DFT results

When an unsupported (100) film with a thickness of 2.25 nm, made of HfN (hafnium nitride) (Fm-3m, cubic) (10-layer slab) is calculated with RPBE on rescaled r2SCAN geometries (remark: this method missed its lab check on elements' work functions), the work function is 2.11 eV. When CH3 adlayer on Al-terminated Ni2Al3(10-11) (supercell area of 1.21 nm²) is calculated with rev-vdW-DF2 (remark: the surface itself rearranges; may be far too high, as forms that rebuild the surface were set aside), the Φ(θ = 11.6 nm⁻²) is 4.21 eV and the Bader net charge per adsorbed species (mean) at 11.6/nm² is -0.76 e. We ran rev-vdW-DF2 on an adlayer of atomic F on Al/Ru-terminated RuAl(110) (1.01 nm² cell) and found that its Φ(θ = 7.9 nm⁻²) is 5.33 eV, its Bader net charge per adsorbed species (mean) at 7.9/nm² is -0.90 e, its Φ(θ = 9.9 nm⁻²) is 5.81 eV and its Bader net charge per adsorbed species (mean) at 9.9/nm² is -0.85 e. We ran rev-vdW-DF2//r2SCAN+rVV10 on Ta(110) + 9.8 Cl/nm² (adsorbed on the bare surface) (0.92 nm² supercell) (remark: r2SCAN+rVV10 missed its lab check on level shifts) and found that its work function is 4.15 eV and its change in work function from the unmodified surface is -0.79 eV.